| formula | space group | case | method | volume [Å³/atom] |
|---|---|---|---|---|
| TaZnSi2 | P4/mmm | - | rev-vdW-DF2 | 15 |
| Ga2AlN2As | P3m1 | - | r²SCAN+D3(BJ) | 14 |
| AsSeCl | P3m1 | -1.5% (0001) biaxial strain | r²SCAN+D4 | 24 |
| Pb3SiO8 | Immm | - | r²SCAN+rVV10 | 12 |
| MgTaSb | P4/nmm | - | rev-vdW-DF2 | 21 |
| Ga7As4Sb3 | R3m | at 8 GPa | r2SCAN meta-GGA | 23 |
| Sr2IrCuN2 | Pmmm | - | GGA-PBEsol | 18 |
| Mg3ZnSe4 | Amm2 | - | CHGNet 0.3.0 (machine-learned potential) | 27 |
| Cd3S2Te | P3m1 | - | PBEsol+D3(BJ) | 27 |
| TiSi2-type RuAl2 | - | - | rev-vdW-DF2 | 14 |
| CsK2TlCl4 | P2/m | +0.8% biaxial strain in the (001) plane | DFT-LDA | 31 |
| B2NP | P-4m2 | at 4 GPa | r2SCAN meta-GGA | 9 |